DFT results

When AgMg₂GaSe₄ (Pmn2₁) (biaxially strained by +3.6% in the (010) plane, cell otherwise fixed) is calculated with r2SCAN, the m_e* is 0.17 m_0.
We ran PBEsol on ZrTaTi₂Si₄ (Cmmm) ((001)-plane biaxial strain: -1.5%) and found that its density of electronic states g(E) within roughly 0.2 eV on either side of the Fermi level is 0.558 states/eV per atom, its strain energy per atom is 2.358 meV atom⁻¹ and its mean in-plane stress σ_∥ (positive = tensile) is -1.657 GPa.
We ran PBE+U on Sb₄CoNi₃O₁₂ (P-1) and found that its total magnetic moment per atom is 0.05 μ_B/atom.
We ran PBE on SrTiO₃ (Imma) (biaxially strained by -2.4% in the (001) plane, cell otherwise fixed) and found that its lowest optical phonon frequency at Γ (imaginary shown as negative) is 38.11 cm-1, its mean electronic dielectric constant ε_∞ is 6.277 and its direction-averaged n(0) is 2.505. Experiment gives unstrained SrTiO3 (Pm-3m) a refractive index of 2.417 (at 580 nm). Experiment gives unstrained SrTiO3 (perovskite, Pm-3m) an electronic permittivity of 5.2.
When In₂GaAlO₆ (Cm) ((001)-plane biaxial strain: -2%) is calculated with MACE-MPA-0+D3(BJ) (machine-learned potential), the average volume per atom is 11.5 Å3/atom.
We ran PW91 on Ba₃ZrTi₂O₉ (Cmm2) (under an applied pressure of 10 GPa) and found that its average volume per atom is 13.1 Å3/atom.
When Li₄NBr (P-43m) is calculated with PBEsol, the average volume per atom is 20.2 Å3/atom.
When KSbF₆ (P4₂/mcm) (under an applied pressure of 5 GPa) is calculated with revTPSS, the reciprocal of the direction-averaged inverse hole effective mass is 4.828 m_0.
We ran PBE+D3(BJ) on ordered W₀.₂₅Mo₀.₇₅Te₂ (Pm) and found that its lattice parameter along the a axis is 6.309 Å, its lattice constant b is 3.469 Å, its cell parameter along the c axis is 13.28 Å, its theoretical density is 8.550 g/cc, its avg. NN distance r_NN is 2.728 Å and its interaxial angle β in the conventional cell is 94.16 degrees.
When AuCuSn₂ (Pnnm) ([001] axis strained uniaxially by +1%) is calculated with PBE, the density of electronic states g(E) within roughly 0.2 eV on either side of the Fermi level is 0.335 states/eV per atom, the strain energy per atom is 0.330 meV atom⁻¹ and the uniaxial stress (+ tensile, − compressive) is 0.620 GPa.
When Ga₂BP₃ (Imm2) ((001)-plane biaxial strain: +1.5%) is calculated with PBEsol+D3(BJ), the calculated energy gap is 0.63 eV.
When Cd₃ZnTe₂Se₂ (Cmm2) ([010] axis strained uniaxially by +1.5%) is calculated with revPBE+D3, the m_e* is 0.08 m_0.